DFT results

a Si₂Ge≡Ge• centre near the SiO2/relaxed Si0.5Ge0.5(001) interface (1.4 Å into the Si0.5Ge0.5 from interface 1, total charge 0, reaction: Ge-H → bare Ge + H in a nearby bond) was studied in HSE06 (remark: one path at one site in one model; this method missed its lab check), where its ΔE‡ (forward) equals 2.21 eV, its energy of the transition state relative to the final state equals 0.57 eV and its reaction energy equals 1.65 eV. Within HSE06 on r2SCAN geometries, an In atom (neighbours O at 2.06, 2.15, 2.20 and 2.23 Å; H at 1.93 Å; nearest metal Zn at 2.95 Å; 1.87 Å from the defect) at an O vacancy holding two H (charge +2; as one H on metal and a hydroxyl; the missing O was bonded to 3 In and 1 Zn; nearest metals In at 1.9 Å, In at 2.3 Å, Zn at 2.6 Å, In at 2.8 Å and In at 3.4 Å) in a-InGaZnO (In:Ga:Zn = 10:1:1) (remark: such values missed their lab check, which had only other elements; a learned potential made the glass) is found to have a ¹¹⁵In quadrupole coupling C_Q (eQV_zz/h) of 303 MHz and an electric field gradient asymmetry parameter of 0.41. Within ωB97M-V//ωB97X-D3(BJ), the process e⁻ + Ge(OH)4 → Ge(OH)3⁻ + OH (DEA, gas phase) (remark: not checked against measurements) is found to have a 0 K thermochemical threshold energy of 1.87 eV. Within LDA, single-layer WSe2 capped with one H-WSTe layer (Te-W-S, S outermost) in AbA-BaB stacking order (stacking sequence read from the bottom up, capital letters denote anions, lattice-matched by strain) (remark: not checked against measurements) is found to have a spacing of the atomic planes bounding the van der Waals gap of 3.202 angstrom, a Δφ (electrostatic potential in vacuum, above minus below) of -1254.0 mV, an in-plane rigid-layer mode frequency of 19.7 cm⁻¹ and a LB mode frequency (rigid-layer approximation) of 27.8 cm⁻¹. W3 adsorbed on NH2-terminated α-cristobalite SiO2(101) with 4.9 groups per nm² (most stable three-dimensional or standing geometry) was studied in r2SCAN+rVV10 (remark: the surface is metastable, as it has a lower form), where its shortest W-W bond length in the cluster equals 2.25 angstrom, its shortest bond length to surface N equals 2.25 angstrom, its cluster net charge from Bader analysis equals -0.04 e, its Hirshfeld net spin population N↑ − N↓ of the cluster equals 0.0 μ_B and its adhesion energy of the cluster to the support, without cluster relaxation energy (positive = attractive) equals 2.57 eV. the 3C polytype of SiC (F-43m) in which aluminum substitutes for 1.56% of the silicon atoms (7.6×10²⁰ dopants per cm³) (periodic dopants in charge state q = 0, undoped lattice parameters from r2SCAN, w/o SOC) was studied in r²SCAN (remark: not checked against measurements), where its valence band maximum minus Fermi energy for the pristine crystal with an equal number of holes in the rigid-band picture equals 0.096 eV and its DOS at the Fermi level in the rigid-band approximation (undoped host, same hole density) equals 1.1e+22 per eV per cm³. Sc-substituted AlN in the layered hexagonal phase, kept flat, with Sc at 33.3% cation-site occupancy (Al32Sc16N48 SQS supercell, one configuration, coherent with wurtzite (0001) at +1% biaxial strain) was studied in HSE06 on r2SCAN+rVV10 geometries (remark: not checked against measurements), where its ΔEv (Ev minus that of the wurtzite film, anion-referenced) equals 1.28 eV and its conduction band minimum relative to that of the wurtzite film, aligned at the anions equals -0.53 eV. an O vacancy near the interface of HfO2/SiO2 on Si(001) (4.5 Å into the amorphous HfO2 from interface 2, the first interface of SiO2 with HfO2, at a site bonded to 3 Hf) was studied in HSE06 (remark: one site in one model), where its net magnetic moment (spin only) in charge state 0 equals 0.00 μ_B and its shortest Hf···Hf separation across the vacancy, charge state 0 equals 3.36 angstrom. The reaction O-H* + Hf(NMe2)4 → O-Hf(NMe2)3* + HNMe2 (Hf(NMe2)4 = tetrakis(dimethylamido)hafnium) at a full inhibitor layer of (dimethylamino)trimethylsilane (bound by SiMe3(NMe2) + H* → SiC3H9* + C2H7N; 3.0 per nm²) on hydroxylated monoclinic ZrO2(-111) with 4.5 bridging OH nm⁻² (1.33 nm² supercell, gas pressure 10 Pa) was studied in transition-state theory on r2SCAN+rVV10 (remark: not checked against measurements; from a constrained structure, not a true saddle; with estimated vibrations), where its activation energy of the reaction from the adsorbed state, from the local Arrhenius slope at 250 °C equals 3.79 eV, its lg(A/s⁻¹) for the forward reaction of the adsorbed reactant, T = 250 °C equals 7.1, its decadic logarithm of the rate coefficient in s⁻¹ for reaction out of the adsorbed state at 250 °C equals -29.4 and its log10 of the reactive sticking coefficient at 250 °C equals -42.9. Within HSE06, Y-doped wurtzite AlN with Y on 16.7% of cation sites (stress-free, Al40Y8N48 SQS supercell, one configuration, monodomain) (remark: not checked against measurements) is found to have an e33 of 1.83 C/m2, an e31 of -0.74 C/m2, an e15 of -0.38 C/m2 and an effective thin-film piezoelectric coefficient e31,f of -1.51 C/m2. An Al-site vacancy (VAl) in α-Al2O3 (charge +3, spin 2, about C1 symmetry, nucleus: O with 1 O at 1.49 Å and 2 Al at 2.08 to 2.15 Å, 2.67 Å from the atom with the most spin) was studied in HSE06 (remark: a lower, rearranged state exists; the state is in doubt; the ground state is unsure), where its isotropic part of the ¹⁷O hyperfine tensor equals -5.04 MHz, its oxygen-17 anisotropic hyperfine constant b, defined by A∥ = a + 2b equals 1.75 MHz, its eQV_zz/h at the ¹⁷O nucleus equals -20.7 MHz, its asymmetry parameter η equals 0.21, its N↑ − N↓ in the atom's Voronoi cell equals 0.074 electrons and its atomic s spin population ρs (PAW sphere) equals 0.003 electrons. Within r2SCAN+rVV10, Hf single atom on pristine 1T-phase TiS2 monolayer, free-standing (at the top of the penetration barrier) (remark: the spin state depends on the k-mesh) is found to have a site-projected moment of Hf (Hirshfeld scheme) of 0.09 μ_B and a total magnetization of 0.87 μ_B.